lithium yttrium tungstate (LiYW<sub>2</sub>O<sub>8</sub>) (space group P2/c), S replacing O (site 3 of 4), dopant: S, 6.25% by DFT-HSE06 → a 5.013 Å, cell parameter along the b axis 6.074 Å, lattice parameter c 11.36 Å, average distance from the impurity site to its closest neighbour 2.259 Å, per-atom volume change ΔV/V<sub>0</sub> 4.799 %
Nb<sub>3</sub>Ni<sub>5</sub>Sb<sub>5</sub> (space group C2) by DFT-PBEsol → min. optical phonon freq. at Γ (imag. as negative) 94.78 cm-1
Ba<sub>2</sub>VO<sub>4</sub> (space group P2<sub>1</sub>/c), Se replacing O (site 3 of 4), on 1 of 16 sublattice sites by DFT-HSE06 (remark: doubtful) → calculated width of the largest electronic gap close to E<sub>F</sub> 2.153 eV
Zn<sub>2</sub>Cu<sub>3</sub>NiSe<sub>8</sub> (space group Imm2) by WC (remark: doubtful: it includes the strain energy of another functional's geometry) → formation enthalpy -0.08 eV/atom